DFT results

hexagonal Mn₃Fe₂Si₃ [P6₃/mcm] / DFT-r2SCAN / single-axis rms displacement u_rms (Mn, 0 K) 0.042 angstrom / single-axis rms displacement u_rms (Fe, 0 K) 0.038 angstrom / single-axis rms displacement u_rms (Si, 0 K) 0.046 angstrom
tetragonal NbIr [P4/mmm] / PBEsol+SOC / electrical resistivity along the a axis at 300 K 17 μΩ-cm / ρc(300 K) 16 μΩ-cm
PdRuF6 [R-3] / DFT-r2SCAN / net spin moment 0.00 μ_B/atom
BaMg4Si3 [P4/mmm] / DFT-r2SCAN / dν/dP of the highest-wavenumber mode 9.7 cm-1/GPa / γi of the highest-frequency mode 1.38 / min. Grüneisen γ (modes ≥ 50 cm-1) 0.8 / volumetric elastic modulus 55 GPa